Task: estimate the PET-OMat-S (machine-learned potential) result for HfTi3Sn8 (P422) (remark: doubtful: the cell and its end members may not have kept one structure).
Answer: energy of mixing from HfSn2 and TiSn2 in the I4/mcm structure 2.693 meV/atom